DFT results

Calculations on an O atom (neighbours Ga at 1.85 Å (which has 4 O), Ga at 1.88 Å (5 O), Zn at 1.94 Å (4 O)) in a-InGaZnO4 (cooling rate 3 K/ps) (pristine, quenched model 1, 1 eV broadening, energies calibrated against the measured ZnO peak) with r2SCAN with a full core hole (remark: not checked against measurements; a learned potential made the glass) yield a peak cross-section of the O K-edge absorption (1st of 2 peaks) of 1.31 Mb and a peak cross-section of the O K-edge absorption (2nd of 2 peaks) of 0.39 Mb.